According to r2SCAN + spin-orbit coupling, conduction electrons in Y2SiO5 [Pnma, No. 62] has a Seebeck coefficient α for a doping density of 1e+18/cm³ at 600 K of -688 uV/K, a Seebeck coefficient α for a doping density of 1e+19/cm³ at 600 K of -492 uV/K, a Seebeck coefficient α for a doping density of 1e+20/cm³ at 600 K of -307 uV/K and a Seebeck coefficient α for a doping density of 1e+21/cm³ at 600 K of -157 uV/K.